At the DD-PBE0 on HSE06 geometries level, N on the O site paired with C on the O site in monoclinic zirconia [No. 14] (charge +2, spin 1/2, on the O site with 3 Zr at a mean 2.09 Å and the O site with 3 Zr at a mean 2.09 Å, about C1 symmetry, nucleus: Zr with 5 O at 2.06 to 2.18 Å, 1 N at 2.28 Å and 1 C at 2.29 Å, 2.29 Å from the atom with the most spin) (remark: not checked against measurements) shows an e²qQ/h (⁹¹Zr) of 33.1 MHz.